Computed values

amorphous In-Ga-Zn-O (In:Ga:Zn = 4:1:1), Ga atom (bonded to 5 O; 3.42 Å from the defect) at an O vacancy (charge +2; the missing O was bonded to 2 In and 2 Ga; nearest metals Ga at 2.2 Å, In at 2.3 Å, In at 2.5 Å, Ga at 2.8 Å and Zn at 3.3 Å)
functional: HSE06 on r²SCAN geometries
remark: such values missed their lab check; a learned potential made the glass; includes a lasting rearrangement of the glass; the sign means little, as η is near 1
gallium-71 quadrupolar coupling C_Q: 17.5 MHz